{"compound": "bond scission in Ni(PF₃)₄* to give Ni(PF₃)₃* and PF₃* on the NiSi(111) slab terminated by Ni and Si and precovered with silicon at 13.0 atoms/nm²", "system": "slab cell with a surface area of 1.54 nm²", "method": "rev-vdW-DF2", "remark": "the surface itself rearranges; the search may have missed a lower arrangement of the layer", "breaking Ni-P bond distance at the TS [Å]": 2.51, "ν_imag of the transition state (magnitude, slab frozen) [1/cm]": 89, "net QTAIM charge on the adsorbate in the transition state [e]": -0.23, "ZPE correction to E_a,fwd [eV]": -0.05}